Computed values

m-ZrO2, Sc_Zr–C_O pair, charge 0, spin 1/2, on the O site with 3 Zr at a mean 2.09 Å, about C1 symmetry, nucleus: Zr with 6 O at 2.04 to 2.34 Å and 1 C at 2.41 Å, 2.41 Å from the atom with the most spin; PBEsol on HSE06 geometries (remark: this charge is never the stable one; the isotropic part lacks core polarization); anisotropic component (A∥ − A_iso)/2 of the ⁹¹Zr hyperfine tensor -5.11 MHz
ordered Hf0.5Zr0.5O2 (space group No. 7), La_Hf–Al_Hf pair, polar orthorhombic phase, Hf and Zr in alternate (001) planes, charge -1, spin 1/2, about C1 symmetry, nucleus: Zr with 7 O at 2.06 to 2.29 Å, 3.55 Å from the atom with the most spin; PBEsol on HSE06 geometries (remark: this charge is never the stable one; the isotropic part lacks core polarization); anisotropic component (A∥ − A_iso)/2 of the ⁹¹Zr hyperfine tensor -0.51 MHz